CaCdGeP2 in P63mc (uniaxial [11-20] strain of +1%) was studied in SevenNet-l3i5 (machine-learned potential), where its V/N equals 24.0 Å^3/atom. Within MACE-MPA-0+D3(BJ) (machine-learned potential), Si2CO2 in I-4m2 (remark: doubtful: it relaxed to a cell whose proportions differ from the given one's by over 8%) is found to have a V/N of 11.8 Å^3/atom. Within DFT-PBE, Cu2Ni3Sn2 in Cm is found to have a V/N of 15.4 Å^3/atom. Within DFT-PBE, ordered CoNiGe0.5Si1.5 in Pm (-0.5% (001) biaxial strain) is found to have a V/N of 12.4 Å^3/atom.